First-principles data

free-standing (111) slab of polar orthorhombic (Pca21) HfO₂ with 3 cation layers, polar c axis, 1 O²⁻ moved from the negative face to the positive face per 1×2 surface supercell of 90 Å² by r²SCAN+rVV10 (remark: not checked against measurements; the k-mesh can miss a band edge) -> surface ionization energy at the positive end of the polarization 6.96 eV, ionisation energy I of the surface with negative bound charge 6.76 eV, depth of the conduction band minimum below the vacuum level of the positive polar face 2.51 eV, electron affinity χ of the negatively poled surface 2.30 eV, calculated energy gap (counting any surface states) 4.5 eV
a free-standing (010) film of 6 cation layers cut from polar orthorhombic (Pca21) ZrO2, polar axis c, with 1 H2O taken up on each face per 27 Å² cell by HSE06 on r²SCAN+rVV10 geometries (remark: this method missed its lab check; sensitive to the arrangement of H; the k-mesh can miss a band edge) -> IP (bulk VBM, average of both sides) 7.71 eV
free-standing (111) slab of polar orthorhombic (Pca21) Hf₀.₅Zr₀.₅O₂ with 3 cation layers, P ∥ c, alternating Hf/Zr planes, unpassivated by HSE06 on r²SCAN+rVV10 geometries (remark: this method missed its lab check; the k-mesh can miss a band edge) -> ionisation energy I from bulk Ev at the surface with positive bound charge 7.62 eV, ionisation energy from the bulk band edge (polarisation's negative face) 8.56 eV
unsupported 6-cation-layer slab model of the rutile (P42/mnm) TiO₂ (100) surface, nothing adsorbed on either face by one-shot HSE06 on r²SCAN+rVV10 orbitals and geometries (remark: not checked against measurements; the k-mesh can miss a band edge) -> ionization energy averaged over both surfaces 8.58 eV
6-cation-layer free-standing (100) slab of C2/m θ-Al₂O₃, indexed on a 11.8 × 2.9 × 5.6 Å cell, 2×1 cell, with 1 × (O replaced by 2 F) on each face per 33 Å² cell by r²SCAN+rVV10 (remark: the same calculation in HSE06 missed its lab check; the k-mesh can miss a band edge) -> IP (bulk VBM, average of both sides) 9.41 eV
free-standing β-Ga₂O₃ (001) slab (C2/m phase) with 3 cation layers, pristine surface, indexed using lattice parameters 12.2, 3.0 and 5.8 Å by r²SCAN+rVV10 (remark: not checked against measurements; it may have no barrier to the lower form; only metastable; the k-mesh can miss a band edge) -> higher of the two faces' vacuum levels minus the valence band edge energy 7.10 eV, ionisation potential referenced to the lower of the two faces' vacuum levels 7.00 eV, EA (higher-vacuum-level surface) 5.74 eV, electron affinity of the surface with the lower vacuum level 5.64 eV, calculated energy gap (counting any surface states) 1.4 eV
free-standing rock-salt (Fm-3m) MgO(110) slab with 16 cation layers, nothing adsorbed on either face by one-shot HSE06 on r²SCAN+rVV10 orbitals and geometries (remark: not checked against measurements; the k-mesh can miss a band edge) -> ionization energy averaged over both surfaces 5.70 eV, Eea averaged over the two sides 2.10 eV, calculated energy gap (counting any surface states) 3.6 eV